DFT results

* Fe2Co3Si3 in Amm2, no. 38: GGA-PBEsol (remark: doubtful: the cell and its end members may not have kept one structure) energy of mixing from Fe5Si3 and Co5Si3 in the Cmmm structure 36.11 meV/atom
* Nb2CoNi3(10-10) in P6_3/mmc, no. 194, t_film = 4.1 Å: r²SCAN net magnetic moment 0.46 μB/atom